Calculated properties

When K3Rb3H4Cl2 (C2) is calculated with DFT-r2SCAN, the E_f is -0.9 eV per atom.
When BaCoZnAl (R3m) is calculated with DFT-PBEsol, the E_f is -0.1 eV per atom.
We ran DFT (LDA) on monoclinic KZnSbBr2Cl4 (C2, monoclinic) (remark: doubtful: it includes the strain energy of another functional's geometry) and found that its E_f is -1.5 eV per atom.
We ran MACE-MPA-0 (machine-learned potential) on W2AlPt (Pmmm) and found that its E_f is -0.1 eV per atom.
We ran DFT (LDA) on tetragonal FePtPdCo (I-4m2, tetragonal) (remark: doubtful: it includes the strain energy of another functional's geometry) and found that its E_f is 0.0 eV per atom.
When tetragonal Hf6Ga2Ge (P4/mmm, tetragonal) is calculated with DFT-r2SCAN, the E_f is 0.1 eV per atom.
We ran PET-OMat-S (machine-learned potential) on rhombohedral Sn2Hg2SSeTe2 (R3m, rhombohedral) and found that its E_f is -0.2 eV per atom.
We ran DFT-PBEsol on trigonal CdHg7S5Se3 (P3m1, trigonal) and found that its E_f is -0.2 eV per atom.
We ran PET-OMAD-S (machine-learned potential) on TlSe-type In0.5Ga0.5Se (I4/mcm, tetragonal) and found that its E_f is -0.5 eV per atom.
We ran MACE-MPA-0 (machine-learned potential) on tetragonal ScPt2Cd (P4/mmm, tetragonal) and found that its E_f is -0.9 eV per atom.
When trigonal SnZnSe2 (P3m1, trigonal) is calculated with DFT-r2SCAN (remark: doubtful: it includes the strain energy of another functional's geometry), the E_f is -0.5 eV per atom.
When tetragonal Hg2ZnS2Se (I4mm, tetragonal) is calculated with DFT-r2SCAN, the E_f is -0.2 eV per atom.
We ran PET-OMat-S (machine-learned potential) on Ti5W2 (I4/mmm) and found that its E_f is 0.0 eV per atom.
We ran DFT-r2SCAN on Ti3Ru5Al4 (Pmm2) (remark: doubtful: it includes the strain energy of another functional's geometry) and found that its E_f is -0.7 eV per atom.
When trigonal BaSrAg2Sb2 (P-3m1, trigonal) is calculated with SCAN (remark: doubtful: it includes the strain energy of another functional's geometry), the E_f is -0.9 eV per atom.
We ran DFT-PBEsol on hexagonal KScTe2 (P6_3/mmc, hexagonal) and found that its E_f is -1.2 eV per atom.
When monoclinic CoNb2Si2 (C2/m, monoclinic) is calculated with DFT-PBEsol, the E_f is -0.8 eV per atom.
When tetragonal ordered Ta0.5Nb0.5Au4 (P4/m, tetragonal) is calculated with DFT (LDA) (remark: doubtful: it includes the strain energy of another functional's geometry), the E_f is 0.0 eV per atom.
We ran DFT-r2SCAN on tetragonal CsKCuBrCl6 (P4_2/mmc, tetragonal) and found that its E_f is -1.2 eV per atom.
We ran DFT-HSE06 on rhombohedral RbTaI6 (R-3m, rhombohedral) and found that its E_f is -0.9 eV per atom.
We ran RPA@PBEsol on tetragonal MoCo4Al5 (P4/mmm, tetragonal) (remark: doubtful: it includes the strain energy of another functional's geometry) and found that its E_f is -0.4 eV per atom.
When Co5Ga3 (Cmmm) is calculated with DFT (LDA), the E_f is -0.2 eV per atom.
When tetragonal ZnPd2In (P4/mmm, tetragonal) is calculated with DFT-HSE06, the E_f is -0.7 eV per atom.
We ran DFT-PBEsol on rhombohedral Sr3Rh7Cu2 (R-3m, rhombohedral) and found that its E_f is -0.1 eV per atom.